crystal, case, functional, remark, result
bare Ru(0001) slab, "surface Ru atom (bonded to 9 Ru, and to 2 C of the adsorbate; 0.1 Å above the adsorbate-free surface's top heavy atom) beside intact adsorbed Mo(C6H6)2, θ = 0.99 nm⁻²", PBEsol ΔSCF on r2SCAN+rVV10 geometries, "its lab check passed, but had no case like this; partly dissociated, with a bond stretched by over 18%; at best metastable, as a reacted form is lower", "core-level Ru 3d5/2 binding energy (from the Fermi level, calibrated to one measured line) 279.74 eV; core-level Ru 3d5/2 binding-energy shift (relative to the substrate's own line) -0.25 eV"
bare InP(110) surface, "Ru atom (in O3Ru; bonded to 3 O, and to In of the surface) of reacted RuO4 (split into O3Ru (on In and P) and O (on In and P)), θ = 0.68 nm⁻²", HSE06 ΔSCF on r2SCAN+rVV10 geometries, "its lab check passed, but had no case like this; its calibration, in a metal, may not carry over; other products may be lower; less sure, as electrons probably drifted into a level that the hole pulls down; less sure for a transition metal in a compound", "core-level Ru 3d5/2 binding energy (from the vacuum level of the adsorbate-free surface, calibrated to one measured line) 286.26 eV"
bare Cu2O(111), "Ru atom (bonded to 10 C) of intact adsorbed Ru(EtCp)2, coverage 0.81 per nm²", r2SCAN ΔSCF on r2SCAN+rVV10 geometries, "its lab check passed, but had no case like this; another termination may be more stable; the surface is metastable, as it has a lower form; its calibration, in a metal, may not carry over; less sure, as electrons probably drifted into a level that the hole pulls down; less sure for a transition metal in a compound", "core-level Ru 3d5/2 binding energy (from the vacuum level of the adsorbate-free surface, calibrated to one measured line) 285.60 eV"
am-SiO2 with a surface OH concentration of 4.1 per nm², "Ru atom (bonded to 3 O of the surface) of the adsorbed product of the step O-H* + O-Ru(EtCp)* → (O)2Ru* + EtCpH (earlier: Ru(EtCp)(dmpd) binds at O-H and loses dmpd as Hdmpd; dmpd = 2,4-dimethylpentadienyl), θ = 0.69 nm⁻²", r2SCAN ΔSCF on r2SCAN+rVV10 geometries, "its lab check passed, but had no case like this; one small patch, and a learned potential made the glass; the surface is metastable, as it has a lower form; its calibration, in a metal, may not carry over; the product may have lower forms; less sure, as electrons probably drifted into a level that the hole pulls down; about the mean of a spin-split line; functionals disagree widely; less sure for a transition metal in a compound", "core-level Ru 3d5/2 binding energy (from the vacuum level of the adsorbate-free surface, calibrated to one measured line) 288.76 eV"